Task: estimate the r2SCAN+rVV10//rev-vdW-DF2 result for the reaction 1/3 Ru3(CO)12(g) + 4 N2O(g) → Ru(s) + 4 CO2(g) + 4 N2(g) (remark: this method missed its lab check, putting depositions too far uphill).
Answer: electronic reaction energy ΔE_r -11.13 eV, reaction free energy at 200 °C with each gas at 1 bar -13.59 eV, reaction free energy at 300 °C with each gas at 1 bar -14.07 eV and reaction free energy at 400 °C with each gas at 1 bar -14.55 eV

Q: What does r²SCAN give for the (110) facet of ruthenium monosilicide in Pm-3m, #221 (Si atom 2.07 Å beneath the outermost atom of a relaxed 1×1 slab, Ru–Si-terminated on both sides, thickness 16.5 Å, interlayer spacing 2.06 Å at the cleavage plane)?
A: The z − z_bulk (z along the outward surface normal) is 0.05 Å, the lateral atomic relaxation from the bulk-truncated position is 0.00 Å, the Bader effective charge Q is 1.00 e and the shortest silicon-ruthenium distance is 2.41 Å.

Q: What does HSE06 give for the F_{O}–Mg_{Si} center in alpha-quartz silicon(IV) oxide in P3221, #154 (charge 0, spin 1/2, about C1 symmetry, nucleus: Si with 4 O at 1.59 to 1.67 Å, 1.67 Å from the atom with the most spin) (remark: HSE06, which gave the structure, may spread the hole too far; the isotropic part lacks core polarization)?
A: The A_iso(²⁹Si) is 33.0 MHz and the axial component b of the ²⁹Si hyperfine tensor (A∥ = a + 2b) is -0.83 MHz.

Task: estimate the HSE06 on r2SCAN geometries result for a Zn atom (bonded to 5 O; 3.82 Å from the defect) at an O vacancy (charge 0; the missing O was bonded to 2 In and 1 Ga; nearest metals In at 1.5 Å, Ga at 1.7 Å, In at 2.5 Å, Zn at 3.2 Å and In at 3.5 Å) in low-density a-InGaZnO4 (ρ = 5.53 g/cm³) (remark: such values missed their lab check; a learned potential made the glass).
Answer: ⁶⁷Zn NMR quadrupolar coupling parameter C_Q 22.7 MHz

Task: estimate the transition-state theory on r2SCAN+rVV10 result for the reaction AlMe3 → AlMe2* + Me* (AlMe3 = trimethylaluminium) on clean W(110) surface (in-plane cell area 1.13 nm², pressure of the gas 10 Pa) (remark: this method missed its lab check on sticking probabilities; an upper limit; no saddle was found).
Answer: log10 of the fraction of impinging molecules that react at 250 °C 0.0

Task: estimate the r2SCAN+rVV10//rev-vdW-DF2 result for SiCl2F2 adsorbed on Si-terminated C54-TiSi2(111) (remark: the same calculation in rev-vdW-DF2 missed its lab check).
Answer: adsorbate binding energy (negative = attractive) -0.33 eV and formation energy relative to HF(g), SiH4(g), HCl(g) and H2(g) -4.75 eV

Q: What does r2SCAN+rVV10 give for the reaction Ta-N + H2O → Ta-OH + H-N of one molecule with one Ta-N bond in amorphous Ta3N5 (at one 2.06 Å bond picked for a low transition state, with the attacked Ta bonded to 6 N, and the leaving N to 3 Ta at angles of 103° and 119° to the bond, before the molecule comes) (remark: a learned potential made the glass)?
A: The Bader charge on the attacked Ta atom is 2.61 e and the q_Bader(leaving N) is -1.53 e.

Q: What does DD-PBE0 on HSE06 geometries give for Ge on Al's site next to a vacancy of Al in α-Al2O3 in R-3c (charge 0, spin 1, about C1 symmetry, nucleus: Al with 6 O at 1.82 to 2.00 Å, 1.93 Å from the atom with the most spin) (remark: the ground state is unsure)?
A: The ²⁷Al C_Q is 3.39 MHz and the site spin magnetisation (Voronoi-cell integration) is -0.007 electrons.

Task: estimate the rev-vdW-DF2 result for the sublimation Zr2(C6H18N4Si)2(NMe2)4(s) → Zr2(C6H18N4Si)2(NMe2)4(g) (C6H18N4Si has SMILES CN(C)[Si]([N-2])(N(C)C)N(C)C) (crystalline molecular solid, C2/c symmetry, primitive-cell Z = 2) (remark: this method missed its lab check on differences between like compounds; probably too high, as the crystal has no thermal expansion or disorder).
Answer: molar entropy of sublimation at T = 298 K and p = 1 bar 286 J/(mol K)

Q: What does optB88-vdW//rev-vdW-DF2 give for breakdown of CCHC(O)CCHC already adsorbed on molybdenum (110) into CCHC(C)O* and CHC* (remark: not checked against measurements)?
A: The reaction energy at infinite separation of the adsorbed species is -0.55 eV.

Task: estimate the r2SCAN+rVV10 result for MoCl5 adsorbed on a full inhibitor layer of acetylacetone (enol) (bound by Hacac + OH* → C5H7O2* + H2O; 2.0 per nm²) on a-TiO2 (4.1 OH/nm²) (lateral cell area: 1.46 nm²) (remark: one patch of a glass that a learned potential made).
Answer: closest Cl···H contact, Cl of the molecule to H of the surface 2.15 Å, height of the precursor Mo atom above the topmost heavy atom of the undisturbed layer -1.4 Å and net QTAIM (Bader) charge of the adsorbed species -0.13 e

Task: estimate the optB88-vdW//rev-vdW-DF2 result for Al/Ir-terminated IrAl(110) with adsorbed AlI2 (remark: the same calculation in rev-vdW-DF2 missed its lab check; some starts fell apart, so it may be short-lived).
Answer: formation energy relative to Al(s), HI(g) and H2(g) -4.34 eV

Task: estimate the ωB97M-V//PBE0-D3(BJ) result for the gas-phase reaction Ti(NMe2)3(OH) → Ti(NMe2)3 + OH (remark: not checked against measurements).
Answer: bond dissociation enthalpy at 298 K 471.9 kJ/mol, G(products) − G(reactants) at 298 K and 1 bar 431 kJ/mol, G(products) − G(reactants) at 500 K and 1 bar 402 kJ/mol and G(products) − G(reactants) at 700 K and 1 bar 374 kJ/mol

Task: estimate the rev-vdW-DF2 on r2SCAN+rVV10 geometries result for one Ni atom on free-standing pristine monolayer 1H-MoTe2 (remark: the same calculation in r2SCAN+rVV10 missed its lab check).
Answer: depth of the deepest binding site below the free-atom energy (positive if bound) 4.03 eV and penetration transition-state energy vs. free atom -3.73 eV

Task: estimate the r²SCAN result for the In_{Sn}–V_{O} center in rutile tin(IV) oxide (net charge +1 e).
Answer: average net Bader charge of 3 oxygen atoms at a distance of 3.2 Å from the defect centre -1.28 e, average net Bader charge of 2 oxygen atoms at a distance of 3.8 Å from the defect centre -1.27 e, Bader effective charge of an individual Sn atom at a distance of 4.0 Å from the defect center 2.59 e, Bader effective charge of an individual O atom at a distance of 4.1 Å from the defect center -1.27 e and Bader effective charge of an individual O atom at a distance of 5.1 Å from the defect center -1.29 e

Q: What does rev-vdW-DF2//r2SCAN+rVV10 give for the reaction CH3* + H* → CH4(g) (recombinative desorption) at the two atoms of the upper terrace's last dimer (Ge-CH3 and Ge-H) on stepped Si(001)-(2×1) (rebonded SB steps, otherwise clean) (4.73 nm² slab cell) (remark: r2SCAN+rVV10 missed its lab check on barriers; a higher saddle may lie on the way; other bonds change too; the steps were kept buckled, though a level form with spins is lower in some methods; the surface rearranged as it relaxed)?
A: The E_act is 1.98 eV.